Relaxed structures from a DFT study of Na on Zn's site at the threading screw (c-type) dislocation in ZnO (P63mc)

They can include metastable forms and reference structures, such as a clean host or a free molecule. Learned potentials proposed many of the starting structures, and made any amorphous part.

The defect in the dipole's cell (NaO336Zn335, net moment 1 μB), relaxed in r2SCAN:
672
Lattice="17.7143 -19.567 2.6031 20.9673 19.567 -2.603 0 0 10.4225" pbc="T T T"
O 27.646 12.118 -1.484
O 18.045 12.113 -1.412
O 16.456 14.889 -1.43
O 21.228 12.132 -1.271
O 24.443 12.127 -1.295
O 19.609 14.969 -1.178
Zn 14.76 10.239 -1.07
O 22.83 14.954 -1.111
Zn 16.4 7.481 -0.855
Zn 27.701 10.237 -0.904
Zn 16.379 13.01 -0.883
O 21.202 17.772 -0.858
Zn 26.102 7.426 -0.762
Zn 18.005 10.248 -0.799
Zn 19.617 7.444 -0.666
Zn 24.468 10.244 -0.711
Zn 21.228 10.253 -0.678
Zn 26.085 13.042 -0.703
Zn 19.6 13.067 -0.661
Zn 18.001 4.654 -0.573
Zn 22.86 7.446 -0.633
Zn 22.84 13.049 -0.601
Zn 17.956 15.871 -0.584
Zn 24.508 4.64 -0.514
Zn 21.246 4.657 -0.467
Zn 21.208 15.847 -0.422
Zn 19.642 1.882 -0.223
Zn 22.896 1.875 -0.204
O 5.119 4.648 -0.113
O 32.213 1.884 -0.011
Zn 24.463 -0.889 0.147
Zn 1.85 0.902 0.083
Zn 5.098 0.891 0.091
Zn 37.265 0.9 0.113
O 8.3 4.766 0.086
Zn 14.608 -0.885 0.193
Zn 8.302 0.846 0.192
Zn 33.905 0.911 0.2
O 9.765 2.118 0.175
O 34.009 4.647 0.229
O 29.143 -2.137 0.314
Zn 27.663 -0.826 0.318
O 9.991 7.449 0.42
Zn 16.35 -3.66 0.527
Zn 6.719 3.662 0.499
O 11.454 -4.641 0.624
Zn 26.064 -3.666 0.567
O 11.647 4.638 0.606
O 11.597 10.249 0.565
O 30.985 -4.664 0.675
O 30.801 4.643 0.731
Zn 30.877 -1.471 0.85
Zn 11.539 1.537 0.756
O 13.216 7.458 0.786
Zn 27.61 -6.579 0.945
Zn 13.132 -3.586 0.865
Zn 32.471 3.567 0.943
Zn 9.825 3.916 0.926
Zn 8.278 6.571 0.857
O 29.244 7.445 0.934
O 14.814 10.264 0.911
Zn 29.178 -3.956 1.028
O 8.274 -4.615 1.094
O 32.757 -1.951 1.062
O 13.447 1.99 1.087
O 14.838 4.692 1.142
O 16.431 7.465 1.124
O 27.632 10.242 1.075
O 16.408 13.099 1.095
Zn 11.563 -6.496 1.249
O 9.951 -1.715 1.201
O 27.645 4.602 1.205
Zn 11.54 6.518 1.218
O 26.039 7.432 1.215
O 18.024 10.279 1.179
Zn 30.876 -6.531 1.324
O 19.619 7.439 1.314
O 22.833 7.443 1.348
O 21.223 10.272 1.302
O 24.432 10.269 1.268
O 19.614 13.109 1.319
O 26.035 13.089 1.279
Zn 9.95 -9.325 1.392
O 5.09 -4.617 1.403
O 29.329 1.688 1.362
O 18.002 4.609 1.407
Zn 30.921 6.489 1.367
Zn 13.142 9.331 1.382
O 22.823 13.089 1.378
O 17.993 15.939 1.399
Zn 9.968 -3.692 1.512
O 21.225 4.618 1.514
O 24.452 4.615 1.47
Zn 29.303 9.311 1.55
Zn 14.748 12.13 1.536
Zn 8.345 -6.513 1.619
O 6.7 -1.812 1.579
Zn 29.334 3.67 1.623
O 21.21 15.901 1.557
Zn 32.494 -3.787 1.66
O 3.48 -1.807 1.732
O 35.675 -1.75 1.656
O 16.362 1.769 1.671
O 26.069 1.809 1.672
Zn 13.15 3.823 1.658
Zn 27.703 6.502 1.729
Zn 14.759 6.583 1.656
Zn 16.373 9.346 1.701
O 19.602 1.807 1.759
O 22.846 1.811 1.779
Zn 26.065 9.306 1.812
Zn 17.975 12.142 1.825
Zn 27.661 12.081 1.755
Zn 16.334 14.948 1.787
Zn 17.98 6.519 1.907
Zn 19.598 9.325 1.891
Zn 22.833 9.327 1.933
Zn 24.445 12.123 1.935
Zn 6.749 -3.743 2.004
Zn 16.342 3.723 2
Zn 21.22 6.527 2.018
Zn 24.461 6.523 1.969
Zn 21.202 12.132 1.959
O 17.933 -0.991 2.094
O 21.208 -0.977 2.09
O 24.472 -0.981 2.135
O 1.854 0.985 2.066
O 5.122 0.984 2.08
O 37.257 1.006 2.097
Zn 26.102 3.743 2.09
Zn 19.562 14.942 2.054
Zn 22.817 14.916 2.119
Zn 3.493 -3.733 2.165
O 14.569 -1.048 2.229
O 8.349 1.011 2.193
O 33.882 1.094 2.236
Zn 19.594 3.735 2.188
Zn 22.845 3.737 2.211
O 27.702 -1.005 2.303
Zn 8.252 -0.927 2.277
Zn 33.979 -0.914 2.27
Zn 11.056 -0.646 2.263
Zn 14.639 0.959 2.292
O 19.576 -14.916 2.431
O 19.581 -3.751 2.374
O 22.836 -3.75 2.399
Zn 5.107 -0.958 2.436
Zn 30.408 0.614 2.439
Zn 27.623 0.944 2.393
Zn 21.183 17.7 2.372
O 16.306 -14.915 2.521
O 16.326 -3.752 2.506
Zn 1.861 -0.947 2.475
Zn 37.287 -0.937 2.458
Zn 17.97 0.949 2.463
Zn 21.22 0.953 2.503
Zn 24.465 0.959 2.5
O 6.747 3.753 2.49
O 17.956 -12.132 2.627
O 21.205 -12.122 2.598
O 19.584 -9.326 2.639
O 17.965 -6.528 2.613
O 21.205 -6.527 2.56
O 26.087 -3.758 2.556
O 24.422 -12.088 2.721
O 22.818 -9.311 2.673
O 24.455 -6.537 2.661
O 11.543 1.116 2.699
O 14.709 -12.118 2.818
O 16.348 -9.339 2.757
O 14.724 -6.571 2.82
Zn 19.573 -1.828 2.808
Zn 22.828 -1.826 2.833
O 30.91 -1.158 2.811
Zn 3.484 1.825 2.796
O 8.347 6.56 2.833
O 26.07 -9.345 2.862
O 27.676 -6.573 2.922
O 13.08 -3.796 2.853
Zn 16.299 -1.806 2.859
Zn 6.708 1.822 2.912
Zn 35.63 1.818 2.875
O 9.95 3.845 2.878
O 32.422 3.791 2.935
Zn 17.956 -15.884 3
Zn 21.195 -15.891 2.986
O 13.099 -9.318 3.023
O 29.287 -3.872 2.972
Zn 26.046 -1.83 2.975
O 9.988 9.308 3.019
O 11.465 -12.115 3.136
Zn 17.976 -4.622 3.126
Zn 21.201 -4.624 3.071
Zn 5.093 4.627 3.108
Zn 14.723 -15.9 3.169
Zn 19.588 -13.087 3.178
Zn 22.804 -13.089 3.228
Zn 19.595 -7.445 3.23
O 11.489 -6.506 3.229
Zn 24.426 -4.631 3.16
Zn 9.816 1.915 3.219
O 11.602 6.488 3.202
Zn 16.361 -13.091 3.283
Zn 17.989 -10.278 3.3
Zn 21.199 -10.266 3.264
Zn 22.805 -7.432 3.261
O 30.93 -6.509 3.304
Zn 14.777 -4.672 3.322
Zn 29.172 -1.943 3.319
Zn 24.396 -10.241 3.387
O 9.881 -9.311 3.37
Zn 16.392 -7.462 3.353
Zn 26.006 -7.469 3.447
Zn 13.196 -1.933 3.414
Zn 8.251 4.674 3.392
Zn 34.125 4.669 3.389
O 30.848 6.507 3.351
O 13.208 9.285 3.363
Zn 13.139 -13.082 3.536
Zn 14.766 -10.263 3.488
Zn 27.578 -4.689 3.472
O 9.763 -3.838 3.482
Zn 32.542 1.932 3.498
O 29.245 9.313 3.531
O 14.817 12.102 3.514
Zn 27.642 -10.248 3.643
O 8.247 -6.549 3.6
O 32.507 -3.62 3.635
O 13.146 3.582 3.628
O 29.141 3.806 3.602
O 14.794 6.455 3.631
Zn 9.925 7.438 3.638
Zn 13.165 -7.45 3.651
O 27.615 6.54 3.712
O 16.414 9.284 3.679
O 27.626 12.109 3.734
Zn 11.552 -10.266 3.803
Zn 29.25 -7.439 3.752
Zn 11.543 -4.62 3.821
O 26.022 9.32 3.792
Zn 11.54 10.247 3.799
O 18.023 12.113 3.802
O 16.433 14.924 3.762
Zn 30.838 -4.642 3.929
Zn 11.476 4.634 3.86
Zn 30.907 4.623 3.93
O 18.008 6.465 3.886
O 19.622 9.294 3.869
O 22.827 9.309 3.912
O 21.219 12.133 3.94
O 24.432 12.144 3.915
Zn 9.948 -7.455 4.017
O 6.673 -3.65 3.994
O 11.345 -1.382 3.973
O 16.38 3.646 3.979
O 21.221 6.485 3.996
O 24.427 6.483 3.951
Zn 13.125 7.434 4.034
O 19.602 14.961 4.037
O 3.459 -3.674 4.146
O 26.034 3.658 4.08
Zn 14.751 10.24 4.142
O 22.828 14.961 4.101
O 30.734 1.303 4.161
O 19.601 3.679 4.167
O 22.821 3.68 4.191
Zn 29.309 7.448 4.151
O 8.175 -0.796 4.258
O 34.04 -0.772 4.268
O 14.622 0.842 4.292
Zn 12.779 1.724 4.346
Zn 14.693 4.607 4.333
Zn 27.685 10.231 4.317
Zn 16.361 13.046 4.314
Zn 8.267 -4.763 4.375
Zn 9.553 -2.144 4.353
Zn 32.305 -1.775 4.387
O 5.052 -0.878 4.415
O 37.292 -0.871 4.436
O 27.537 0.818 4.377
O 17.947 0.893 4.441
Zn 16.354 7.432 4.352
Zn 17.98 10.242 4.407
O 21.201 17.771 4.355
O 1.844 -0.887 4.455
O 21.197 0.898 4.482
O 24.412 0.887 4.482
Zn 28.957 2.119 4.494
Zn 27.64 4.747 4.471
Zn 19.588 7.443 4.543
Zn 26.052 7.475 4.456
Zn 21.21 10.254 4.534
Zn 24.446 10.266 4.502
Zn 19.586 13.058 4.55
Zn 26.075 13.056 4.511
Zn 5.093 -4.654 4.629
Zn 17.946 4.641 4.64
Zn 22.831 7.457 4.581
Zn 22.827 13.056 4.612
Zn 17.946 15.857 4.637
Zn 21.205 4.662 4.744
Zn 24.448 4.662 4.697
O 16.355 -1.872 4.848
O 19.599 -1.871 4.79
O 22.851 -1.875 4.816
Zn 35.609 -1.837 4.837
O 3.522 1.876 4.778
Zn 16.25 1.857 4.801
Zn 21.201 15.846 4.788
Zn 6.667 -1.873 4.9
O 6.816 1.86 4.896
O 35.713 1.909 4.861
O 17.953 -15.804 4.98
O 21.208 -15.817 4.967
Zn 3.458 -1.878 4.971
O 26.104 -1.876 4.96
Zn 19.562 1.88 4.98
Zn 22.808 1.888 5.016
Zn 26.014 1.891 4.989
O 14.699 -15.797 5.146
O 24.479 -4.655 5.144
O 17.969 -4.645 5.106
O 21.221 -4.648 5.051
O 10.145 1.88 5.15
O 5.154 4.642 5.091
O 19.594 -13.035 5.156
O 22.831 -13.034 5.209
O 21.216 -10.238 5.243
O 19.597 -7.442 5.21
O 22.841 -7.435 5.24
O 29.339 -1.931 5.249
O 16.344 -13.03 5.262
O 17.985 -10.254 5.278
O 16.381 -7.48 5.33
O 14.79 -4.766 5.303
Zn 17.983 -0.885 5.316
Zn 21.219 -0.893 5.32
Zn 1.887 0.903 5.295
Zn 5.146 0.892 5.308
Zn 37.334 0.901 5.32
Zn 17.94 -17.732 5.404
O 24.447 -10.233 5.364
O 26.077 -7.468 5.424
O 27.703 -4.691 5.442
O 13.324 -2.118 5.391
Zn 24.455 -0.883 5.372
Zn 14.782 -0.842 5.408
Zn 8.49 0.885 5.396
Zn 34.162 0.876 5.448
O 8.41 4.647 5.362
O 34.153 4.805 5.368
O 13.106 -12.994 5.511
O 14.731 -10.226 5.466
Zn 27.731 -0.88 5.478
O 32.713 2.186 5.464
O 13.099 -7.45 5.635
Zn 19.602 -3.674 5.608
Zn 22.834 -3.681 5.628
O 10.007 7.441 5.618
Zn 19.585 -14.942 5.662
O 29.331 -7.469 5.733
Zn 16.367 -3.66 5.718
Zn 6.743 3.66 5.73
Zn 16.358 -14.942 5.76
Zn 21.201 -12.121 5.83
O 11.493 -10.251 5.785
Zn 17.996 -6.478 5.839
Zn 21.211 -6.479 5.794
O 11.443 -4.637 5.819
Zn 26.055 -3.672 5.802
O 11.638 4.638 5.833
O 11.6 10.246 5.779
Zn 17.991 -12.136 5.861
Zn 19.6 -9.3 5.871
Zn 22.808 -9.29 5.911
Zn 24.436 -6.483 5.898
O 30.948 -4.659 5.905
O 30.806 4.654 5.929
Zn 14.78 -12.112 6.036
Zn 24.395 -12.105 5.968
Zn 16.402 -9.331 5.99
O 9.875 -7.455 6.001
Zn 11.549 -1.539 5.969
O 13.206 7.44 6.011
Zn 26.033 -9.322 6.096
Zn 14.812 -6.573 6.071
Zn 27.65 -6.526 6.148
Zn 13.264 -3.915 6.142
Zn 29.247 -3.656 6.146
Zn 30.998 1.625 6.137
Zn 9.96 3.583 6.072
Zn 8.334 6.489 6.052
O 29.235 7.474 6.134
O 14.81 10.257 6.121
Zn 32.648 3.974 6.242
Zn 13.164 -9.321 6.252
O 9.643 -1.988 6.297
O 14.817 4.611 6.306
O 16.414 7.44 6.329
O 27.645 10.286 6.296
O 16.427 13.065 6.295
Zn 11.562 -12.127 6.378
Zn 11.551 -6.518 6.432
O 8.251 -4.689 6.351
O 32.544 -1.798 6.369
O 13.139 1.712 6.418
O 29.083 1.985 6.441
O 27.625 4.687 6.449
O 26.027 7.47 6.435
O 18.024 10.258 6.385
Zn 30.857 -6.508 6.545
Zn 11.527 6.492 6.456
O 19.621 7.436 6.523
O 21.226 10.271 6.514
O 24.433 10.284 6.481
O 19.621 13.101 6.53
O 26.05 13.107 6.49
Zn 9.952 -9.327 6.599
O 5.086 -4.603 6.61
O 18.002 4.616 6.624
Zn 30.911 6.531 6.558
O 22.835 7.445 6.56
Zn 13.144 9.316 6.592
O 22.832 13.094 6.591
O 18.011 15.937 6.626
Zn 13.123 3.689 6.724
O 21.232 4.618 6.725
O 24.457 4.613 6.678
Zn 14.752 12.126 6.733
Zn 32.461 -3.692 6.763
O 35.684 -1.782 6.825
O 16.39 1.813 6.799
Zn 14.747 6.51 6.829
Zn 29.31 9.338 6.765
O 21.228 15.901 6.767
Zn 8.332 -6.58 6.868
Zn 9.938 -3.823 6.869
O 6.726 -1.765 6.874
Na 30.603 -0.947 6.859
Zn 16.367 9.324 6.902
O 3.484 -1.799 6.953
O 19.612 1.813 6.964
O 22.862 1.809 6.998
O 26.118 1.777 6.963
Zn 29.309 3.847 7.001
Zn 27.691 6.58 6.98
Zn 26.073 9.347 7.032
Zn 17.989 12.116 7.032
Zn 16.381 14.892 7.013
Zn 17.977 6.526 7.116
Zn 19.603 9.32 7.101
Zn 22.84 9.33 7.144
Zn 24.461 12.14 7.147
Zn 6.746 -3.719 7.205
Zn 16.342 3.744 7.222
Zn 21.223 6.527 7.23
Zn 24.463 6.524 7.183
Zn 21.214 12.131 7.171
O 17.968 -0.979 7.305
O 21.234 -0.974 7.304
O 1.883 0.986 7.279
O 5.158 0.996 7.293
O 37.306 0.998 7.306
Zn 26.108 3.733 7.301
Zn 19.585 14.934 7.262
Zn 22.839 14.923 7.33
O 17.979 -17.678 7.386
Zn 3.49 -3.727 7.383
O 14.739 -1.01 7.411
O 24.507 -0.981 7.356
Zn 33.997 -0.947 7.426
O 34.094 1.013 7.428
O 8.524 1.051 7.432
Zn 19.598 3.74 7.394
Zn 22.852 3.738 7.429
Zn 8.445 -0.955 7.497
O 27.871 -1.012 7.524
Zn 12.035 0.641 7.478
Zn 14.838 0.927 7.494
O 19.605 -14.913 7.642
O 19.601 -3.744 7.589
O 22.854 -3.75 7.609
Zn 27.833 0.991 7.642
Zn 21.218 17.702 7.58
O 16.351 -14.9 7.739
O 16.345 -3.749 7.709
Zn 1.857 -0.946 7.688
Zn 5.114 -0.944 7.662
Zn 37.271 -0.946 7.661
Zn 17.982 0.963 7.661
Zn 21.229 0.957 7.715
Zn 24.49 0.96 7.729
O 6.764 3.754 7.709
O 17.981 -12.123 7.839
O 21.228 -12.126 7.811
O 17.981 -6.526 7.821
O 21.22 -6.53 7.773
O 26.106 -3.737 7.782
O 24.467 -12.127 7.944
O 19.601 -9.325 7.851
O 22.84 -9.322 7.889
O 24.467 -6.527 7.877
O 11.545 -1.12 7.916
O 14.762 -12.058 8.015
O 16.372 -9.318 7.968
O 14.747 -6.558 8.048
Zn 19.603 -1.821 8.025
Zn 22.857 -1.826 8.044
O 30.879 1.015 8.026
Zn 3.514 1.831 8.004
O 8.363 6.567 8.028
O 26.082 -9.342 8.073
O 27.7 -6.56 8.124
O 13.141 -3.845 8.094
Zn 16.379 -1.819 8.132
Zn 26.135 -1.791 8.137
Zn 6.791 1.806 8.061
O 10.012 3.794 8.061
Zn 17.987 -15.882 8.215
Zn 21.222 -15.889 8.196
O 13.107 -9.303 8.233
O 29.341 -3.732 8.152
Zn 35.715 1.813 8.154
O 32.49 3.796 8.18
O 9.985 9.309 8.231
Zn 17.998 -4.622 8.327
Zn 21.221 -4.625 8.282
Zn 5.111 4.619 8.329
Zn 14.759 -15.889 8.365
Zn 19.607 -13.086 8.391
Zn 22.825 -13.096 8.444
O 11.485 -12.094 8.363
Zn 19.608 -7.445 8.441
O 11.489 -6.487 8.416
Zn 24.45 -4.619 8.381
Zn 13.273 -1.915 8.438
O 11.602 6.501 8.438
Zn 16.382 -13.076 8.49
Zn 18.004 -10.273 8.515
Zn 21.214 -10.268 8.476
Zn 22.823 -7.439 8.471
O 30.922 -6.5 8.528
Zn 32.601 1.828 8.466
Zn 8.313 4.668 8.529
O 30.851 6.476 8.539
Zn 24.422 -10.267 8.592
O 9.884 -9.282 8.581
Zn 16.416 -7.452 8.58
Zn 26.029 -7.459 8.646
Zn 14.84 -4.673 8.608
Zn 27.65 -4.66 8.608
Zn 9.895 1.931 8.623
O 13.211 9.302 8.572
Zn 14.788 -10.219 8.706
O 13.33 3.835 8.694
Zn 34.184 4.651 8.681
O 29.252 9.289 8.743
O 14.834 12.097 8.715
Zn 13.208 -12.971 8.773
O 8.298 -6.454 8.843
O 32.584 -3.723 8.764
O 9.943 -3.584 8.839
Zn 29.171 -1.899 8.789
O 14.847 6.544 8.81
Zn 27.646 -10.263 8.852
Zn 13.167 -7.433 8.852
Zn 9.924 7.44 8.859
O 16.436 9.316 8.881
Zn 11.555 -10.235 9.018
Zn 29.251 -7.446 8.971
O 29.319 3.554 8.957
Zn 11.548 4.615 9.03
O 27.668 6.444 8.954
O 26.047 9.288 9.009
Zn 11.538 10.244 9.008
Zn 11.613 -4.633 9.073
Zn 30.866 -4.619 9.101
O 18.03 6.476 9.098
O 19.638 9.292 9.081
O 22.841 9.301 9.123
O 6.709 -3.643 9.184
O 11.748 1.382 9.186
O 16.423 3.65 9.212
Zn 30.984 4.611 9.18
O 21.244 6.48 9.208
O 24.453 6.467 9.161
Zn 13.143 7.447 9.226
Zn 9.966 -7.43 9.251
O 30.921 -1.03 9.264
O 26.086 3.644 9.276
O 3.486 -3.671 9.362
O 19.641 3.676 9.374
O 22.863 3.676 9.407
Zn 29.331 7.425 9.38
Zn 8.393 -4.606 9.544
Zn 32.67 -1.93 9.48
O 8.463 -0.838 9.497
O 34.188 -0.751 9.453
O 14.923 0.795 9.475
Zn 6.734 -7.425 9.565
Zn 10.298 -1.724 9.553
O 5.138 -0.888 9.639
O 37.335 -0.867 9.643
O 27.872 0.843 9.632
O 18.048 0.882 9.641
Zn 13.54 2.141 9.567
Zn 14.825 4.76 9.589
O 1.882 -0.889 9.668
O 21.267 0.897 9.694
O 24.527 0.894 9.705
Zn 29.799 1.663 9.684
Zn 27.78 4.589 9.654
Zn 5.138 -4.633 9.842
Zn 6.832 -1.852 10.004
O 19.582 -1.868 10.007
O 22.851 -1.872 10.026
O 3.481 1.875 9.986
O 16.284 -1.859 10.117
O 26.116 -1.87 10.13
Zn 35.679 -1.836 10.09
O 6.732 1.875 10.05
Zn 16.427 1.874 10.12
Zn 26.224 1.853 10.098
O 35.59 1.875 10.142
O 17.97 -15.807 10.196
O 21.222 -15.811 10.176
Zn 3.514 -1.869 10.171
O 17.943 -4.639 10.311
O 21.21 -4.644 10.263
O 14.719 -15.811 10.354
O 19.592 -13.028 10.37
O 22.831 -13.04 10.422
O 19.581 -7.435 10.422
O 22.83 -7.435 10.449
O 24.471 -4.649 10.362
O 12.958 -1.881 10.369
O 16.345 -13.024 10.471
O 17.968 -10.237 10.493
O 21.208 -10.236 10.455
Zn 17.95 -0.889 10.532
Zn 21.214 -0.896 10.53
Zn 17.974 -17.735 10.623
O 24.437 -10.243 10.568
O 26.05 -7.494 10.624
O 16.34 -7.438 10.556
O 27.649 -4.771 10.588
O 14.685 -4.649 10.578
O 13.122 -13.018 10.748
O 14.724 -10.224 10.684
O 13.083 -7.445 10.832
Zn 19.586 -3.675 10.816
Zn 22.826 -3.678 10.84
Zn 19.6 -14.936 10.873
Zn 16.374 -14.936 10.959
Zn 21.205 -12.12 11.042
O 11.491 -10.255 10.996
O 29.325 -7.465 10.954
Zn 21.201 -6.477 11.003
Zn 17.989 -12.123 11.071
Zn 19.595 -9.296 11.083
Zn 22.806 -9.291 11.117
Zn 17.982 -6.47 11.058
Zn 24.427 -6.483 11.102
Zn 24.405 -12.119 11.166
Zn 16.385 -9.3 11.204
O 9.886 -7.448 11.227
Zn 14.789 -12.105 11.265
Zn 26.019 -9.341 11.305
Zn 14.756 -6.492 11.268
Zn 13.158 -9.308 11.466
Zn 11.558 -12.134 11.579
O 17.928 -17.686 12.606
